DFT results

## InGa₂P₃ (I4̄m2), under biaxial strain of +3% in the (001) plane
DFT-PBEsol results
strain energy E_s: 13.00 meV per atom
average in-plane stress (σ_xx + σ_yy)/2 (tensile > 0): 3.216 GPa

## Al3GaSb2Bi2 (Fmm2), -3% uniaxial strain along [010]
PBEsol+D3(BJ) results
strain energy E_s: 6.480 meV per atom
uniaxial normal stress (compression negative): -2.338 GPa